Computed values

- α-cristobalite SiO2(101) with 4.9 Q3 silanols (single Si-OH) per nm², reaction O-InCl2* + Sb(SiMe3)3 → O-InCl(Sb(SiMe3)2)* + SiMe3Cl (ligand swap with a co-reactant; following O-H* + InCl3 → O-InCl2* + HCl; the grafted In is bonded to one O and one OH of the surface), 1.63 nm² cell: RPBE//r²SCAN+rVV10 (remark: not checked against measurements) transition-state energy relative to the adsorbed state 1.45 eV, relative energy of the transition state (zero = separated reactants) 1.13 eV, reverse activation barrier measured from the adsorbed final state 1.72 eV